Calculated properties

When a neutral missing Rh atom (VRh) in Ba$_{3}$Rh$_{2}$O$_{7}$ (I4/mmm, tetragonal) (supercell size: 24 atoms) is calculated with PBEsol, the DOS near E$_{F}$ (about ±0.4 eV) is 0.642 states/eV per atom, the degree of spin polarisation around E$_{F}$ is -1.97 %, the cell spin magnetic moment is 4.124 Bohr magnetons and the maximum spin magnetic moment on a single atom is 0.970 Bohr magnetons.
We ran MS1 on a neutral Pd-on-Pt antisite defect (PdPt) (site 4 of 5) in Pt$_{12}$Pd$_{3}$Ga (P4/mmm, tetragonal) (supercell size: 32 atoms) and found that its DOS near E$_{F}$ (about ±0.4 eV) is 1.225 states/eV per atom.
We ran r2SCAN+rVV10 on a neutral Mn-on-Pd antisite (4-fold site) in Ca2MnPd3As4 (P-4m2) (30-atom cell) and found that its DOS near E$_{F}$ (about ±0.4 eV) is 0.311 states/eV per atom, its degree of spin polarisation around E$_{F}$ is 5.95 %, its cell spin magnetic moment is 16.81 Bohr magnetons and its maximum spin magnetic moment on a single atom is 4.181 Bohr magnetons.
We ran PBEsol on a Bi-on-S substitution (BiS) in AgPS (Pnma, orthorhombic) (1/8 substitution) and found that its DOS near E$_{F}$ (about ±0.4 eV) is 0.126 states/eV per atom.
We ran HSE06 on Ba3LaAu4 (P4/mmm) and found that its DOS near E$_{F}$ (about ±0.4 eV) is 0.662 states/eV per atom.
When a neutral Al-on-Ge antisite defect (AlGe) in Ni$_{4}$AlGe (Pmc2$_{1}$, orthorhombic) (supercell size: 24 atoms) is calculated with PBEsol, the DOS near E$_{F}$ (about ±0.4 eV) is 0.567 states/eV per atom.
We ran r2SCAN on Mg$_{2}$Zr$_{6}$Co$_{5}$Ru$_{3}$ (Pm, monoclinic) and found that its DOS near E$_{F}$ (about ±0.4 eV) is 0.467 states/eV per atom, its degree of spin polarisation around E$_{F}$ is 16.48 %, its maximum spin magnetic moment on a single atom is 1.254 Bohr magnetons and its ΔE$_{mix}$ vs. R$\bar{3}$m MgZr$_{3}$Ru$_{4}$ and R$\bar{3}$m MgZr$_{3}$Co$_{4}$ is 13.04 meV/atom.
We ran PBEsol on a neutral missing Pd atom (VPd) (site 3 of 3) in Pd$_{5}$CuSn$_{2}$ (Pbam, orthorhombic) (supercell size: 32 atoms) and found that its DOS near E$_{F}$ (about ±0.4 eV) is 0.366 states/eV per atom.
We ran WC on a neutral missing Sc atom (VSc) in Ba$_{3}$Sc$_{2}$TaO$_{9}$ (P$\bar{3}$m1, trigonal) (supercell size: 30 atoms) and found that its DOS near E$_{F}$ (about ±0.4 eV) is 0.855 states/eV per atom.
When a neutral Nb-on-Ti antisite defect (NbTi) in TiSi$_{2}$NbC$_{4}$ (P3m1, trigonal) (supercell size: 32 atoms) is calculated with MS0, the DOS near E$_{F}$ (about ±0.4 eV) is 0.289 states/eV per atom.
When MgHfNi$_{4}$ (F$\bar{4}$3m, cubic) is calculated with TPSS, the DOS near E$_{F}$ (about ±0.4 eV) is 0.749 states/eV per atom.
When Ag5Al3 (C2/m) is calculated with PBEsol, the DOS near E$_{F}$ (about ±0.4 eV) is 0.247 states/eV per atom.
We ran r2SCAN on La$_{2}$Cr$_{2}$CSi$_{2}$ (I4/mmm, tetragonal) and found that its DOS near E$_{F}$ (about ±0.4 eV) is 0.740 states/eV per atom.
When an As-on-Pd substitution (AsPd) in TaPd$_{2}$ (Immm, orthorhombic) (1/18 substitution) is calculated with HSE06, the DOS near E$_{F}$ (about ±0.4 eV) is 0.401 states/eV per atom.
When a neutral missing N atom (VN) (next to 3 Hf and 3 Ti) in Ti$_{5}$Hf$_{2}$C$_{2}$N$_{5}$ (P$\bar{1}$, triclinic) (supercell size: 28 atoms) is calculated with r2SCAN+SOC, the DOS near E$_{F}$ (about ±0.4 eV) is 0.336 states/eV per atom.
We ran optB88-vdW on the neutral Pt self-interstitial (Pt$_{i}$) in La$_{3}$RhPt$_{2}$Sn$_{3}$ (P31m, trigonal) (supercell size: 27 atoms) and found that its DOS near E$_{F}$ (about ±0.4 eV) is 0.448 states/eV per atom.